DFT results

Compound	Symmetry	System	Theory	Remark	Result
α-quartz SiO2	P3221	S on O's site next to interstitial F, charge 0, spin 1/2, about C1 symmetry, nucleus: S with 1 Si at 2.09 Å, part of the defect and with the most spin	DD-PBE0 on HSE06 geometries	-	CQ(³³S) -40.4 MHz; Voronoi spin population of the atom 0.849 electrons
zinc oxide	-	N_O–S_O, charge 0, spin 1/2, about Cs symmetry, nucleus: S with 4 Zn at 2.25 to 2.29 Å, part of the defect, 3.15 Å from the atom with the most spin	r2SCAN on HSE06 geometries	-	CQ(³³S) -6.65 MHz; Voronoi spin population of the atom 0.113 electrons
silicon	-	S_Si–Te_Si, charge +1, spin 1/2, about Cs symmetry, nucleus: S with 3 Si at 2.29 to 2.31 Å, part of the defect, 2.31 Å from the atom with the most spin	HSE06 hybrid DFT	probably depends on the cell's size; sensitive to the k-mesh	CQ(³³S) 31.0 MHz; quadrupole asymmetry parameter 0.01; Voronoi spin population of the atom 0.028 electrons; s contribution to the site's PAW-sphere spin magnetisation 0.026 electrons; net p-electron spin within the atom's projector augmented-wave sphere -0.007 electrons; d-projected spin magnetization within the atom's PAW sphere 0.003 electrons
wurtzite GaN	P63mc	Ca on Ga's site next to S on N's site, charge +1, spin 1/2, about Cs symmetry, nucleus: S with 3 Ga at 2.23 to 2.24 Å and 1 Ca at 2.53 Å, part of the defect, 3.55 Å from the atom with the most spin	HSE06 hybrid DFT	-	CQ(³³S) 10.8 MHz; quadrupole asymmetry parameter 0.13; Voronoi spin population of the atom 0.004 electrons; net p-electron spin within the atom's projector augmented-wave sphere 0.003 electrons